First-principles data

K2TlAc3Se6 (space group P-3m1, #164) by DD-r2SCANH with spin-orbit coupling → calculated electronic band gap 3.39 eV
Ca3AlN3 (space group C2/m, #12) by HSE06 → calculated electronic band gap 2.78 eV
LiScTiO4 (space group Pmc21) by HSE06 → calculated electronic band gap 4.35 eV
Nd2O3 (space group Cmc21) by HSE06 (remark: 4f levels left out) → calculated electronic band gap 4.37 eV; vs experimental value: Nd2O3 (P-3m1): band gap 4.6 eV
Cu4Mn7O16 (space group C2/m, #12) by HSE06 → calculated electronic band gap 1.15 eV
LiAg3O2 (space group Ibam, #72) by r2SCAN+rVV10 → calculated electronic band gap 1.02 eV
TlPt2Se3 (space group P-3m1, #164) by PBE → calculated electronic band gap 0.62 eV
M'-type lutetium orthotantalate by r2SCAN → calculated electronic band gap 4.61 eV
BaLuF5 (space group I4/mcm, #140) by r2SCAN → calculated electronic band gap 7.16 eV
orthorhombic Ca2Si (space group Pnma), start: HSE06 by GW (G0W0@HSE06) → calculated electronic band gap 0.92 eV; vs experimental value: band gap 0.9 eV (298 K)
Ta2BeB6 (space group P6/mmm, #191), NM calculation by r2SCAN → calculated electronic band gap 0.00 eV
ScAl3CO4 (space group R3m, #160) by HSE06 → calculated electronic band gap 0.48 eV
RbBi2IF6 (space group P-3m1) by HSE06 → calculated electronic band gap 3.69 eV
BiThOF5 (space group P21/m, #11) by DD-r2SCANH with spin-orbit coupling → calculated electronic band gap 6.26 eV
HfNiGa (space group P-62m) by PBE → calculated electronic band gap 0.00 eV
rhombohedral double perovskite Ba2BiSbO6 by HSE06 → calculated electronic band gap 2.87 eV